Calculated properties

CaZnCl4, nanosheet, isotropic in-plane strain of +0.75% / PBE+D4 / elastic strain energy 0.485 meV/atom / mean in-plane 2D stress (positive = tensile) 0.309 N/m
Sc2AlN3 (space group P-3m1), uniaxial ε_[1-100] = +3%, ε⊥ = 0 / MACE-MPA-0 (machine-learned potential) / elastic strain energy 11.82 meV/atom / uniaxial stress σ (positive in tension) 11.71 GPa
ordered Cd0.2Hg0.2Zn0.6S (space group R3m), (11-20) biaxial strain, ε = -0.75% / SevenNet-0 (machine-learned potential) / elastic strain energy 0.763 meV/atom / average in-plane normal stress (+ tensile, − compressive) -0.717 GPa
ordered Sn0.5Ge0.25Si0.25 (space group R3m), uniaxial strain ∥ [0001]: -1% / PET-OMAD-S (machine-learned potential) / elastic strain energy 0.581 meV/atom / uniaxial stress σ (positive in tension) -0.686 GPa